compound; symmetry; system; method; index of refraction at λ = 248 nm (HSE06); birefringence at 248 nm from the HSE06 band structure
hexagonal zinc telluride; P6₃mc; wavelength: 248; HSE06; 3.27; 0.026
orthorhombic Zn₂MgTe₃; Cmc2₁; wavelength: 248; HSE06; 3.26; 0.085